Calculated properties

When a Ga atom (neighbours O at 1.82, 1.82, 1.86 and 1.87 Å; nearest metal Zn at 3.05 Å; 2.47 Å from the defect) at interstitial H (charge +1; as a hydroxyl; nearest metals Ga at 2.5 Å, Zn at 2.5 Å, Zn at 2.5 Å, Zn at 2.6 Å and Ga at 3.0 Å) in InGaZnO4 in the amorphous state is calculated with r2SCAN (remark: such values missed their lab check; a learned potential made the glass), the quadrupole coupling C_Q of ⁷¹Ga is -17.6 MHz and the field-gradient asymmetry η is 0.07.